{"formula": "Mg4VO5", "sg": "I4/m, #87", "case": "spins 120° spiral", "xc": "PBEsol", "total magnetic moment per atom [μB/atom]": 0.0}
{"formula": "Ti3MoCu3", "sg": "R3m, #160", "xc": "r²SCAN", "cell length a [Å]": 2.781, "unit cell dimension c [Å]": 46.12, "mass density [g/cm3]": 6.941, "average nearest-neighbor distance ⟨dNN⟩ [Å]": 2.637, "shortest Cu–neighbor distance in the first coordination shell [Å]": 2.507, "maximum first-shell Cu–neighbour separation r_max [Å]": 2.781}
{"formula": "BaLuFe2O5", "sg": "P4/mmm, #123", "xc": "SevenNet-0 (machine-learned potential)", "K0 [GPa]": 115}
{"formula": "La2CrRu3P4", "sg": "P-4m2, #115", "xc": "PBEsol", "density of states N(E) averaged over approximately EF ± 0.2 eV [states/eV per atom]": 0.680, "spin polarization near the Fermi level [%]": -9.93, "maximum atom-resolved spin moment [Bohr magnetons]": 2.316, "magnetocrystalline anisotropy energy E_MCA (positive favors an easy axis) [meV per atom]": 0.153, "volumetric magnetocrystalline anisotropy Kmc (positive for easy axis, negative for easy plane) [MJ/m³]": 1.487, "mL (most magnetic element) [Bohr magnetons]": -0.005}
{"formula": "FePdNi", "sg": "C2/m", "xc": "HSE06", "remark": "doubtful: it relaxed to a cell whose proportions differ from the given one's by over 8%", "E_form [eV atom⁻¹]": -0.3}
{"formula": "Ti3Fe2Pd", "sg": "P4/mmm, #123", "xc": "r²SCAN", "mean atomic volume [Å3/atom]": 14}
{"formula": "HfV6P4", "sg": "P-6m2, #187", "case": "on the lattice of HfCr6P4", "xc": "vdW-DF3-opt1", "density of states N(E) averaged over approximately EF ± 0.4 eV [states/eV per atom]": 0.794}
{"formula": "C18H12CuS12", "sg": "P-1, #2", "xc": "HSE06+D3(BJ)", "density of states N(E) averaged over approximately EF ± 0.4 eV [states/eV per atom]": 0.110}
{"formula": "In2AlPAs2", "sg": "Pm, #6", "xc": "r²SCAN-L", "lowest photon energy hν with α ≥ 10 μm⁻¹ [eV]": 2.158, "optical reflectance for 589 nm light [%]": 35.47, "RI at 589 nm": 3.900, "extinction coefficient k at 589 nm": 0.406, "RI at 193 nm": 1.119, "extinction coefficient k at 193 nm": 2.486}
{"formula": "Mo3S4Se2", "sg": "Cm, #8", "xc": "HSE12", "theoretical direct band gap [eV]": 2.123}
{"formula": "PdAuAg2Bi6", "sg": "P2, #3", "xc": "MACE-MPA-0 (machine-learned potential)", "lowest zone-center optical phonon frequency (negative if imaginary) [cm^-1]": 19.43}
{"formula": "NbCo4Ru5", "sg": "P4/mmm, #123", "xc": "PET-OMat-S (machine-learned potential)", "K0 [GPa]": 232}
{"formula": "Cd3Zn5S6Te2", "sg": "P3m1, #156", "xc": "PET-OMAD-S (machine-learned potential)", "elastic stiffness constant C44 [GPa]": 10.57, "polycrystalline Poisson's ratio ν (Hill average)": 0.369, "longitudinal sound speed in the polycrystalline material [km/s]": 4.116, "transverse sound velocity vt of the polycrystalline aggregate [km/s]": 1.876, "elastic-constant Debye temperature TD [K]": 220.2}
{"formula": "Mn2Zr2CGe2", "sg": "I4/mmm, #139", "xc": "HSEsol", "density of states N(E) averaged over approximately EF ± 0.2 eV [states/eV per atom]": 0.295, "spin polarization near the Fermi level [%]": 2.19, "maximum atom-resolved spin moment [Bohr magnetons]": 3.013}
{"formula": "Fe6Si", "sg": "R-3m", "xc": "PBEsol", "total magnetic moment per atom [μB/atom]": 1.7}
{"formula": "Pd6Pt", "sg": "C2/m, #12", "xc": "PBEsol", "elastic-constant Debye temperature TD [K]": 282.7}